Calculated properties

Task: estimate the LDA result for YNi2 (Fd-3m).
Answer: electronic density of states near the Fermi level (within about 0.4 eV) 0.707 states/eV per atom

Q: What does PBE give for the (100) Zr2Ti2NbN5 surface (C2/m) (film thickness 4.5 Å)?
A: The surface energy γ is 2.4 J m-2.

Q: What does PBE give for the (100) surface of rutile WO2 (P42/mnm) (5.0 Å film)?
A: The electronic density of states near the Fermi level (within about 0.2 eV) is 0.543 states/eV per atom.

Q: What does PBE give for a neutral vacancy on the thallium sublattice (V_Tl) in Pt5TlSi (P4/mmm) (biaxial ε∥ = +2.25%, (001) plane in the ordered lattice's basis, cell size 28 atoms)?
A: The electronic density of states near the Fermi level (within about 0.4 eV) is 0.642 states/eV per atom.

Task: estimate the r2SCAN result for a bismuth atom occupying a germanium lattice site (Bi_Ge) (6-fold site) in ZrGe3Si2N8 (Imm2) (1 of 6 replaced) (remark: doubtful: it includes the strain energy of another functional's geometry).
Answer: ΔE_sub 4.8 eV

Q: What does r2SCAN give for a sulfur atom occupying a nitrogen lattice site (S_N) in wurtzite GaN (P63mc) (1 of 18 replaced)?
A: The computed widest DOS gap near the Fermi level EF is 2.253 eV and the computed energy separation between the highest filled and lowest empty states is 0.000 eV.
Experiment gives undoped GaN (P63mc) a band gap of 3.4 eV (bulk).

Task: estimate the HSEsol result for hexagonal-diamond Ge (P63/mmc).
Answer: computed E_gap 0.3 eV

Q: What does LAK give for Pb2HfSnO6 (P4mm)?
A: The volume per atom is 14 Å3/atom.

Q: What does r2SCAN give for ZrWO4 (Pc)?
A: The volume per atom is 11 Å3/atom.

Task: estimate the PET-OMAD-S (machine-learned potential) result for Be9MgGa2 (P-62m).
Answer: volume per atom 11 Å3/atom

Task: estimate the r2SCAN+rVV10 result for the (11-20) Ti4CrFe2Ni surface (R3m) (film thickness 8.5 Å) (remark: doubtful).
Answer: E_vac − EF 4.6 eV

Q: What does LDA give for Cu2SeTe (Pmm2)?
A: The electronic density of states near the Fermi level (within about 0.2 eV) is 0.439 states/eV per atom and the Fermi-surface average of vF is 5.263 10⁵ m/s.